Simulation summary

r2SCAN+rVV10 with HSE06 band edges predicts that Na on Pb's site in galena (PbS) in Fm-3m (remark: this method missed its lab check) has a highest stable charge state of 0.00 e and a lowest stable charge state of -1 e. HSE gives a substitutional Pt impurity at the Al site in cubic AlP a highest stable charge state of 1 e. r2SCAN+rVV10 with HSE06 band edges gives In on Sb's site in stibnite Sb2S3 in Pnma (on the 4c site with 5 S neighbours at a mean 2.70 Å) (remark: a further charge may be stable) a highest stable charge state of 0.00 e and a lowest stable charge state of -2 e. r2SCAN with HSE06 band edges predicts that a substitutional Sc impurity at the Ge site in quartz-type GeO2 (remark: a further charge may be stable; this method missed its lab check) has a highest stable charge state of 3 e and a lowest stable charge state of -1 e. HSE gives Nb on Li's site in ferroelectric LiTaO3 in R3c a highest stable charge state of 4 e and a lowest stable charge state of -2 e. r2SCAN with HSE06 band edges gives a substitutional La impurity at the Al site in InAl3As4 in P-43m, No. 215 (ordered alloy) a highest stable charge state of 1 e and a lowest stable charge state of 0.00 e. r2SCAN with HSE06 band edges gives an interstitial Ru atom in Ga7AlAs8 in F-43m, No. 216 (ordered alloy) (remark: a lower state may be missing; a charge may not be stable) a highest stable charge state of 2 e. HSE predicts that an interstitial Au atom in ZnInGaO4 in R3m, No. 160 (remark: a further charge may be stable; a lower state may be missing; the guest may have taken a host atom's site; this method missed its lab check) has a highest stable charge state of 3 e.